{"compound": "β-Si₃N₄(0001) surface with 6.0 NH₂ and 6.0 NH groups per nm²", "system": "etch step (*N)2(*NH)SiF + HCl(g) → (*N)(*NH)SiClF + *NH (HCl breaking the Si-N back bond (to *N)), 1.50 nm² cell", "method": "rev-vdW-DF2//r²SCAN+rVV10", "remark": "not checked against measurements; a proton is already shared or passed in the adsorbed state", "binding energy of the reactant on the surface before reaction (negative if bound) [eV]": -1.00}